First-principles data

compound  space group  functional  density of states within about 0.2 eV of the Fermi level [states/eV per atom]
ZrMo3C2N2  Pmmm  HSE06  0.514
NbW2VSi4  Pmm2, orthorhombic  LDA  0.564